Task: estimate the DFT-PBEsol result for orthorhombic Cd2Mg2S3Se in Imm2, orthorhombic.
Answer: formation energy -0.96 eV/atom

Q: What does DFT (r2SCAN) give for orthorhombic FeHfNb in Imma, orthorhombic?
A: The formation energy is 0.03 eV/atom.

Q: What does DFT-PBEsol give for rhombohedral molybdic anhydride in R-3c, rhombohedral?
A: The formation energy is -1.90 eV/atom.
Measurements on MoO3 (Pnma) find a formation enthalpy of -176.5 kcal/mol (291 K).

Task: estimate the hybrid DFT (HSE06) result for monoclinic BiO6Sr2Y in C2/m, monoclinic (remark: doubtful: it includes the strain energy of another functional's geometry).
Answer: formation energy -2.51 eV/atom

Q: What does PET-OMat-S (machine-learned potential) give for cubic AsCuRh in F-43m, cubic?
A: The formation energy is -0.09 eV/atom.

Q: What does rSCAN give for Tl2In3P3S3 in Pm (remark: doubtful: it includes the strain energy of another functional's geometry)?
A: The formation energy is -0.29 eV/atom.

Q: What does hybrid DFT (HSE06) give for Ir2CuZn in C2/m?
A: The formation energy is -0.07 eV/atom.

Q: What does DFT (LDA) give for CdZn3Se2STe in Cm (remark: doubtful: it includes the strain energy of another functional's geometry)?
A: The formation energy is -0.57 eV/atom.

Q: What does BLYP give for monoclinic Ca3F3P in P2_1/m, monoclinic (remark: doubtful: it includes the strain energy of another functional's geometry)?
A: The formation energy is -3.01 eV/atom.

Task: estimate the optB86b-vdW result for MgPb2SnS4 in P2/m (remark: doubtful: it includes the strain energy of another functional's geometry).
Answer: formation energy -0.85 eV/atom

Q: What does DFT (r2SCAN) give for trigonal B2Ga4PSb5 in P3m1, trigonal?
A: The formation energy is 0.05 eV/atom.

Q: What does DFT (LDA) give for monoclinic ClHNa2O in P2_1/m, monoclinic?
A: The formation energy is -1.88 eV/atom.

Q: What does hybrid DFT (HSE06) give for In2Sc2AlN5 in R3m?
A: The formation energy is -0.91 eV/atom.

Q: What does hybrid DFT (HSE06) give for tetragonal Hf3Rh2Ta in P4/mmm, tetragonal?
A: The formation energy is -0.67 eV/atom.

Q: What does r²SCAN-L give for trigonal MoNbSSe3 in P3m1, trigonal (remark: doubtful: it includes the strain energy of another functional's geometry)?
A: The formation energy is -0.86 eV/atom.

Q: What does hybrid DFT (HSE06) give for monoclinic Ca2Cs4STe3 in Cm, monoclinic?
A: The formation energy is -1.44 eV/atom.

Task: estimate the DFT-PBEsol result for orthorhombic As2BaCaZn in Cmc2_1, orthorhombic.
Answer: formation energy -1.01 eV/atom

Task: estimate the DFT-PBEsol result for trigonal AsIn3NSb in P3m1, trigonal.
Answer: formation energy 0.17 eV/atom

Task: estimate the r²SCAN+D4 result for orthorhombic F4La3LuS4 in Imm2, orthorhombic (remark: doubtful: it includes the strain energy of another functional's geometry).
Answer: formation energy -3.41 eV/atom

Q: What does DFT-PBEsol give for pyrite-type N2Si?
A: The formation energy is -0.73 eV/atom.

Q: What does PET-OMat-S (machine-learned potential) give for tetragonal Ge2Ni2PtRh in P4mm, tetragonal?
A: The formation energy is -0.41 eV/atom.

Q: What does DFT-PBEsol give for tetragonal Bi3Mg4Rb in P4/mmm, tetragonal?
A: The formation energy is -0.35 eV/atom.

Task: estimate the hybrid DFT (HSE06) result for MgZn4S5 in I-4m2 (remark: doubtful: it includes the strain energy of another functional's geometry).
Answer: formation energy -1.09 eV/atom

Q: What does RPA@r²SCAN give for cubic copper(II) sulphide in F-43m, cubic (remark: doubtful: it includes the strain energy of another functional's geometry)?
A: The formation energy is -0.24 eV/atom.
Experiment gives CuS (hexagonal, P63/mmc) a formation enthalpy of -53 kJ/mol.

Task: estimate the r²SCAN+D3(BJ) result for rhombohedral Pt3SSe2Te3 in R3, rhombohedral.
Answer: formation energy -0.42 eV/atom

Q: What does DFT (r2SCAN) give for trigonal Hg3Mg3Se5Te in P3m1, trigonal?
A: The formation energy is -0.83 eV/atom.

Q: What does DFT-PBEsol give for tetragonal Al5Rh4Ru in P4/mmm, tetragonal?
A: The formation energy is -1.02 eV/atom.

Q: What does hybrid DFT (HSE06) give for KAg2CuO2 in I4/mmm (remark: doubtful: it includes the strain energy of another functional's geometry)?
A: The formation energy is -0.38 eV/atom.

Q: What does PET-OMat-S (machine-learned potential) give for Co2Zn2Ge in P-3m1?
A: The formation energy is -0.08 eV/atom.

Task: estimate the DFT (r2SCAN) result for cubic Ag4PdSc in F-43m, cubic.
Answer: formation energy -0.11 eV/atom

Task: estimate the r²SCAN+SOC result for tetragonal Ru6TaTi in P4/mmm, tetragonal.
Answer: formation energy -0.20 eV/atom

Task: estimate the BEEF-vdW result for CsIBr2 in P63/mmc (remark: doubtful: it relaxed to a cell whose proportions differ from the given one's by over 8%).
Answer: formation energy -1.18 eV/atom